Crystal  Symmetry  Theory  V/N [Å^3/atom]
hexagonal Pr$_{2}$ThCo$_{4}$I  P$\bar{6}$m2, No. 187  r2SCAN  23